SiH4/WC(0001) (W-terminated, clean), intact molecule, surface coverage 1.14 nm^-2 by r2SCAN+rVV10 (remark: this method missed its lab check; at best metastable, as a reacted form is lower in r2SCAN+rVV10) -> ΔE_ads (negative means binding) -3.02 eV
(111)-oriented bixbyite-phase In2O3 with HCl adsorbed on its previously bare surface at an areal density of 3.4 nm⁻², 1.78 nm² surface cell by r2SCAN+rVV10 -> mean Bader charge of added Cl bonded to 2 In -0.66 e, mean Cl-In bond length for added chlorine bonded to 2 In 2.665 angstrom
Al-terminated θ-CuAl2(100) roughened by a half-monolayer strip of its own atoms between two straight steps, cut with its top layer 1.09 Å above the next (Al) layer, steps about 12.0 Å apart, 115 Å² surface cell by DFT (r2SCAN) (remark: not checked against measurements; the bare face reconstructs in this cell) -> share of surface-reflected electrons that conserve k∥ 0.36, probability of electron reflection into another band 0.44
amorphous phase of In-Ga-Zn-O with 5:1:6 cation stoichiometry, In atom (bonded to 5 O at 2.08 to 2.17 Å), quenched sample no. 4, free of defects by LAK on r2SCAN geometries (remark: such values missed their lab check, which had only other elements; a learned potential made the glass) -> ¹¹⁵In quadrupolar coupling constant C_Q 116 MHz
single Al adatom on bare Ti-terminated TiN(111), unreacted with the surface by DFT-PBEsol (remark: the same calculation in r2SCAN+rVV10 missed its lab check; the slab's magnetism may be an artefact) -> Eb = E_slab + E_atom − E_slab+atom 3.86 eV
WF6 adsorbed on fluorinated monoclinic HfO2(001), with 7.6 bridging F per nm², coverage 0.95 per nm², intact by RPBE-D3//r2SCAN+rVV10 (remark: not checked against measurements; one of several forms of this termination; the surface is metastable, as it has a lower form) -> ΔE_ads (negative means binding) -0.32 eV
ethylenediamine-assisted hydrolysis of the Si–N bond in the silicon nitride cluster model SiF3-N(SiH3)2 in aqueous solution, associative pathway, 3 additional explicit waters, etchant concentration 1 mol/L by PBE0-D3(BJ)/SMD//B3LYP-D4 (remark: this method missed its lab check; in ωB97M-V/SMD it lies below a neighboring minimum, so is no barrier from that side) -> free energy of the second transition state (2 hydrogen transfers) with respect to the isolated reactants at 25 °C -4.2 kJ mol⁻¹
amorphous SiO2 with 4.1 Si-CH3 per nm², O atom (in C4H8O; bonded to C, and to Si of the surface) of reacted butanal (turned into C5H11O (with CH3 from the slab, on Si)), coverage 0.69 per nm² by HSE06 ΔSCF on r2SCAN+rVV10 geometries (remark: not checked against measurements; one small patch, and a learned potential made the glass; other products may be lower) -> core-level O 1s binding-energy shift (relative to O bonded to C in gaseous butanal) -1.51 eV
AlBr2Cl* → AlBr2* + Cl* on the Al-terminated Al3Ta(110) surface by rev-vdW-DF2 (remark: this method puts whole depositions too far uphill) -> surface reaction energy ΔE, each adsorbate in its own cell 0.42 eV
H-covered Si(001)-2×1 with unrebonded SB steps, reaction SiH3(g) + H* → SiH4(g) (abstraction by a radical) at a surface Si atom at a step's edge, 4.73 nm² cell by transition-state theory on HSE06-D3(BJ)//r2SCAN+rVV10 with a ωB97M-V cluster correction (remark: r2SCAN+rVV10 missed its lab check on barriers; a barrierless path may exist; the surface has already gained unpaired spins) -> log10 k (s⁻¹) for barrier crossing from the adsorbed state, 400 °C 12.2
Ag substituting for one Si atom at a depth of 4.4 Å in Co/Si-terminated CoSi(100) by rev-vdW-DF2 (remark: this method missed its lab check on pure metals; the clean slab may be magnetic) -> substitution energy E_sub (Ag on the Si site, elemental solid reference states) 3.03 eV
gas-phase reaction V(vinyl)4 → V(vinyl)3 + vinyl by a collision-limit estimate on CCSD(T)//PBE0-D3(BJ) (remark: not checked against measurements) -> log10 k∞ (s⁻¹), upper bound, 200 °C -5.1, log10 k∞ (s⁻¹), upper bound, 300 °C -0.8, log10 k∞ (s⁻¹), upper bound, 400 °C 2.1
short-circuited Pt(001)/PbTiO3(001)/Pt(001) capacitor with a tetragonal P4mm film, 17 cation planes thick, ending in TiO2, at -1% biaxial strain, fcc Pt strained to fit the film, abrupt single-domain model, planes counted from the interface that the polarization points away from by r2SCAN+rVV10 (remark: not checked against measurements) -> PDOS of cation plane 7 at the Fermi level 6.6e-07 per eV per cation, PDOS of cation plane 8 at the Fermi level 1.1e-07 per eV per cation, PDOS of cation plane 9 at the Fermi level 4.5e-07 per eV per cation, PDOS of cation plane 10 at the Fermi level 4.1e-07 per eV per cation, PDOS of cation plane 11 at the Fermi level 1e-05 per eV per cation, PDOS of cation plane 12 at the Fermi level 9.9e-06 per eV per cation
Pca2₁ ZrO2 with 6.25% Ti on the cation sites, (001) film with εxx = εyy = 0% in the film plane, one quasirandom Zr30Ti2O64 supercell, monodomain, index 1 for the long axis, index 3 for the polarization direction relative to fluorite by DFT-PBEsol (remark: not checked against measurements) -> elastic stiffness constant C44 78 GPa, elastic stiffness constant C55 73 GPa, elastic stiffness constant C66 115 GPa
H-covered AlN(0001)-2×2 with N adatoms, reaction NH2(g) + H* → NH3(g) (abstraction by a radical) at a surface N adatom, 1.00 nm² cell by RPBE//r2SCAN+rVV10 (remark: not checked against measurements) -> ΔE_rxn from the separated reactants to the separated products 0.15 eV
amorphous phase of In-Ga-Zn-O with 3:1:1 cation stoichiometry, O atom (bonded to 3 In and 1 Zn; 3.48 Å from the defect) at interstitial H (charge -1; as H on metal; nearest metals In at 1.8 Å, Ga at 1.8 Å, In at 3.1 Å, Ga at 3.1 Å and In at 3.4 Å) by DFT (r2SCAN) (remark: not checked against measurements; a learned potential made the glass; usually not the lowest form at this charge; without the cell's charged background, about 0.2 eV higher per unit of positive charge; with the core hole its sign may differ) -> ΔEB(O 1s, initial state) with respect to the pristine-film O average -0.06 eV, initial-state O 1s core-level binding energy shift relative to the same atom in the defect-free structure -0.05 eV
Al(CH3)3* dissociation to Al(CH3)2* and CH3* on Al–Sc-terminated Al3Sc(111) with an adlayer of 16.4 Al atoms nm⁻², surface cell area 1.16 nm² by rev-vdW-DF2 (remark: this method puts whole depositions too far uphill; the surface itself rearranges; an adsorbed state may be short-lived; the layer rearranges into a lower form than its reference) -> surface reaction energy ΔE, each adsorbate in its own cell -0.25 eV
ruthenium interstitial in amorphous Mo2C, initially placed in the largest voids and relaxed, averaged over sites by RPBE on r2SCAN geometries (remark: not checked against measurements; a learned potential made the glass) -> E_sol (ref. bulk Ru) 0.88 eV
bare Ru(0001), reaction [C2H3O2]* + HfCp(OMe)3 → OMe* + [C2H3O2]Hf(C5H5)(OMe)2* (HfCp(OMe)3 = (cyclopentadienyl)trimethoxohafnium) at a full inhibitor layer of acetic acid (bound by AcOH → C2H3O2* + ½ H2; 7.6 per nm²), 1.57 nm² cell, gas at 10 Pa by transition-state theory on r2SCAN+rVV10 (remark: not checked against measurements; from a constrained structure, not a true saddle; its electronic state is in doubt; the final products' energy is unknown; with estimated vibrations) -> log10 of the net rate per site in s⁻¹ at 150 °C, ignoring competing reactions -60.1, log10 of the net rate per site in s⁻¹ at 250 °C, ignoring competing reactions -49.7, log10 of the net rate per site in s⁻¹ at 350 °C, ignoring competing reactions -42.6
neopentane adsorbed on hydroxylated α-Al2O3(0001), with 15.3 bridging OH per nm², intact molecule, surface coverage 0.73 nm^-2 by RPBE-D3//r2SCAN+rVV10 (remark: not checked against measurements) -> ΔE_ads (negative means binding) -0.43 eV
bare (111) face of platinum, MoO2Cl2 adsorbed on a full inhibitor layer of 3-hexyne (bound by hexyne → C6H9* + ½ H2; 3.0 per nm²), less one molecule per cell,, 1.67 nm² supercell by transition-state theory on optB88-vdW//r2SCAN+rVV10 (remark: not checked against measurements; with estimated vibrations) -> Arrhenius E_des for intact molecular desorption at 400 °C 1.15 eV, log10 of the rate constant for non-dissociative desorption in s⁻¹ at 250 °C 6.3, log10 of the rate constant for non-dissociative desorption in s⁻¹ at 400 °C 8.8, log10 of the rate constant for non-dissociative desorption in s⁻¹ at 550 °C 10.3
WOBr3 adsorbed on W(110) by RPBE//rev-vdW-DF2 (remark: the same calculation in rev-vdW-DF2 missed its lab check on binding energies; a bond is so stretched that an adsorbate may be little more than its pieces; some starts fell apart, so it may be short-lived) -> adsorption Gibbs free energy ΔG_ads(T, p) at T = 200 °C and p = 10 Pa, harmonic approximation -1.85 eV, adsorption Gibbs free energy ΔG_ads(T, p) at T = 300 °C and p = 10 Pa, harmonic approximation -1.54 eV, adsorption Gibbs free energy ΔG_ads(T, p) at T = 400 °C and p = 10 Pa, harmonic approximation -1.23 eV
gaseous Mo(C2H4)(CO)5, name: pentacarbonyl(ethylene)molybdenum by ωB97M-V//ωB97X-D3(BJ) (remark: not checked against measurements) -> ionisation energy (vertical) 7.79 eV, AEA (anion consists of loosely bound fragments) 0.62 eV, negative-ion vertical detachment energy (ion made up of loosely held fragments) 1.98 eV
Ta3Ca2Na2O10 (I4/mmm, tetragonal), at the r2SCAN equilibrium geometry by hybrid DFT (HSE06) -> average carrier speed at the Fermi level 8.04 ×10⁵ m/s
polar orthorhombic (Pca21) ZrO2 with La on 12.5% of the cation sites and compensating vacancies on 3.12% of the O sites, with the dopants filling adjacent cation planes in turn, normal to the polar phase's b axis, stress-free, Zr28La4O62 cell, lowest unconstrained path found for polarization reversal in 32 formula units by HSE06 on r2SCAN+rVV10 geometries -> computed Eg (at the transition state) 5.07 eV
CH3O adsorbed on (110)-oriented molybdenum after prior adsorption of 2.3 C₅H₅ groups per nm², surface cell area 1.75 nm² by rev-vdW-DF2 (remark: this method missed its lab check on clean surfaces; the clean surface's cell may differ in width) -> change in adsorption energy relative to the clean surface (positive = weaker binding) 0.14 eV
CHCHCCCH2CHC* → CCHCH2CCCHC* + H* on Ir(111) by rev-vdW-DF2 (remark: this method missed its lab check) -> activation barrier relative to the adsorbed reactant 0.81 eV
cubic zinc-blende AlN with 8.33% of the cations substituted by Ca and 8.33% by Hf, stress-free, Al40Ca4Hf4N48 SQS supercell, one configuration by DFT (r2SCAN) (remark: not checked against measurements) -> relative energy with respect to the wurtzite phase 61.6 meV per formula unit
CN on the Sc/Si-terminated ScSi(010) surface (c < a < b setting) by rev-vdW-DF2 (remark: this method missed its lab check; the program warned about an electronic state) -> ΔEf (vs. CH4(g), NH3(g), H2(g)) 1.22 eV
InGaZnO4 (amorphous), O atom (bonded to 1 Ga and 2 Zn; 3.12 Å from the defect) at an O vacancy holding one H (charge -1; as H on metal; the missing O was bonded to 2 Ga and 2 Zn; nearest metals Zn at 2.0 Å, Ga at 2.0 Å, Zn at 2.0 Å, Ga at 2.4 Å and Zn at 3.3 Å) by DFT (r2SCAN) (remark: such values missed their lab check; a learned potential made the glass; metals trap two of the electrons, and in HSE06 such forms are almost never as stable as charge +1) -> ¹⁷O quadrupolar coupling constant C_Q -3.34 MHz, electric field gradient asymmetry parameter 0.65
amorphous phase of In-Ga-Zn-O with 4:2:3 cation stoichiometry, O atom (bonded to 2 In and 2 Ga at 1.94 to 2.22 Å), quenched sample no. 1, free of defects by LAK on r2SCAN geometries (remark: such values missed their lab check; a learned potential made the glass) -> ¹⁷O quadrupolar coupling constant C_Q 2.70 MHz
in-layer molybdenum interstitial in freestanding single-layer 2H-MoS2 biaxially stretched by 4% by hybrid DFT (HSE06) (remark: not checked against measurements) -> zero-charge defect formation energy, bcc molybdenum metal reservoir 2.79 eV, formation energy in charge state 0 with the chemical potentials at the Mo-rich limit 2.79 eV, formation energy in charge state 0 with the chemical potentials at the S-rich limit 5.56 eV